Computed values

ordered Sn0.25Ge0.75 (P6_3mc), In_Ge defect (next to 3 Ge and 1 Sn), 1-in-24 replacement
functional: DFT (r2SCAN)
lattice constant a: 4.183 Å
lattice constant c: 13.81 Å
mean distance from the doped site to its 4 nearest neighbours: 2.642 Å
change in volume per atom: 1.127 %

ordered W0.6Mo0.4 (Fmmm), (010) slab, 6.7-Å-thick slab
functional: RPBE
work function: 4.4 eV